1. V4Fe (I4/m), at 6 GPa: DFT (PBEsol) density of states within about 0.2 eV of the Fermi energy 0.783 states/eV per atom
2. W3Rh (Pm-3m): r2SCAN meta-GGA density of states within about 0.2 eV of the Fermi energy 0.945 states/eV per atom, mean Fermi velocity ⟨vF⟩ 5.913 10⁵ m/s, orientationally averaged unscreened plasma frequency 7.940 eV, mean ρ0 × λ over crystal directions 5.039 10⁻¹⁶ Ω m²